Computed values

PBE gives Sc2Zn3Al in R-3m a mass density of 5.02 g cm⁻³, an energy above the convex hull of competing phases of 9 meV/atom, an atomization energy per atom of 2.89 eV per atom and an electronic density of states at the Fermi level N(EF) of 0.94 per eV per atom. r2SCAN+U predicts that K2MnPdF6 in P4/mmm has an atomic volume of 15.4 Å^3/atom.